With DD-PBE0 on HSE06 geometries, we obtain for a pair made of silicon substituting for gallium and manganese substituting for gallium (SiGa–MnGa) in hexagonal GaN (charge 0, spin 5/2, about Cs symmetry, nucleus: Ga with 4 N at 1.91 to 1.96 Å, 3.2 Å from the atom with the most spin, mean of 2 alike) a ⁶⁹Ga nuclear quadrupole coupling eQV_zz/h of -10.6 MHz and an integrated spin magnetization in the atom's Voronoi volume of 0.010 electrons.
Calculations on titanium substituting for gallium (TiGa) in beta-Ga2O3 (C2/m, No. 12) (charge 0, spin 1/2, on the Ga site with 6 O at a mean 2.00 Å, about Cs symmetry, nucleus: Ga with 4 O at 1.82 to 1.86 Å, 3.32 Å from the atom with the most spin, mean of 2 alike) with HSE yield a ⁶⁹Ga nuclear quadrupole coupling eQV_zz/h of 14.7 MHz, a nuclear quadrupole coupling asymmetry η of 0.89, an integrated spin magnetization in the atom's Voronoi volume of 0.003 electrons, a local s-channel spin population (PAW-sphere projection) of 0.002 electrons and a spin-up minus spin-down p occupation in the atom's PAW sphere of 0.002 electrons.